HSE run on intermetallic Hf5IrGa2 (No. 139) finished: theoretical band gap = 0.0 eV
GGA-PBEsol run on intermetallic Fe2Co5Ni (No. 139), uniaxial [001] strain of -3% finished: lattice constant a = 4.991 Å, lattice constant c = 6.752 Å, density = 9.184 g/cm³, mean distance to the nearest neighbour = 2.442 Å, shortest distance from Fe to its first shell of neighbours = 2.442 Å, longest distance from Fe to its first shell of neighbours = 2.495 Å